Calculated properties

r2SCAN meta-GGA predicts that MAB phase manganese aluminum boride (Cmmm) has a bulk modulus of 138 GPa. r2SCAN+U predicts that mullite-type Mn<sub>2</sub>PrO<sub>5</sub> has a bulk modulus of 167 GPa. r2SCAN+rVV10 gives Mg2Al2Po5 (P-3m1) a bulk modulus of 30 GPa. r2SCAN+rVV10 predicts that Bi3PS2 (C2/c) has a bulk modulus of 55 GPa. r2SCAN meta-GGA gives the hafnium chromium boride HfCrB<sub>4</sub> (Cmmm) a bulk modulus of 257 GPa. r2SCAN+rVV10 predicts that Ga3SiCN3 (Pm) has a bulk modulus of 208 GPa. r2SCAN+rVV10 gives Sc<sub>4</sub>TeS<sub>2</sub> (Cmcm) a bulk modulus of 91 GPa. r2SCAN meta-GGA gives the thorium technetium silicide ThTc<sub>2</sub>Si<sub>2</sub> (I4/mmm) a bulk modulus of 157 GPa. r2SCAN meta-GGA predicts that Sn3WO6 (P1) has a bulk modulus of 40 GPa. r2SCAN+U predicts that the manganese iron oxide Mn<sub>13</sub>Fe<sub>11</sub>O<sub>32</sub> (P-1) has a bulk modulus of 168 GPa. r2SCAN meta-GGA predicts that Ga<sub>2</sub>GeO<sub>5</sub> (P-1) has a bulk modulus of 157 GPa. DFT (PBEsol) predicts that LaPtAg (Cmcm) has a bulk modulus of 88 GPa. r2SCAN meta-GGA predicts that Cu<sub>3</sub>Au<sub>7</sub> intermetallic (C2/m) has a bulk modulus of 156 GPa. r2SCAN meta-GGA gives the magnesium rhodium silicide Mg<sub>2</sub>RhSi (P6<sub>3</sub>/mmc) a bulk modulus of 100 GPa. r2SCAN meta-GGA gives Cu<sub>8</sub>Ga intermetallic (I4/mmm) a bulk modulus of 157 GPa. r2SCAN+rVV10 predicts that the cesium silver hafnium sulfide Cs<sub>2</sub>Ag<sub>2</sub>HfS<sub>4</sub> (P4<sub>2</sub>/mcm) has a bulk modulus of 29 GPa. r2SCAN meta-GGA gives NaNbO3 (R3c) a bulk modulus of 119 GPa. Experiment gives NaNbO3 (Pbcm) a bulk modulus of 157.5 GPa (298 K). r2SCAN meta-GGA gives Cd<sub>6</sub>GeO<sub>8</sub> (Fm-3m) a bulk modulus of 141 GPa. r2SCAN meta-GGA predicts that C12A7 electride (I-43d) has a bulk modulus of 105 GPa. r2SCAN meta-GGA predicts that CdCuAgSiS<sub>4</sub> (I-4) has a bulk modulus of 73 GPa. r2SCAN meta-GGA gives Pd6Cd2H (Fm-3m) a bulk modulus of 154 GPa. r2SCAN meta-GGA predicts that D019 Fe<sub>3</sub>Ge has a bulk modulus of 143 GPa. r2SCAN meta-GGA gives the cadmium beryllium sulfide CdBe<sub>3</sub>S<sub>4</sub> (R3m) a bulk modulus of 82 GPa. r2SCAN+rVV10 predicts that the cesium cadmium tin selenide Cs<sub>2</sub>CdSnSe<sub>4</sub> (I-42m) has a bulk modulus of 23 GPa.